Computed values

- rhombohedral KNCO (R3m): PET-MAD-S 1.6 (machine-learned potential) atomic volume 20 Å³ per atom
- orthorhombic Al₁₂W₂NbTi (Pmmm), +1% uniaxial strain along [100]: GGA-PBEsol atomic volume 15 Å³ per atom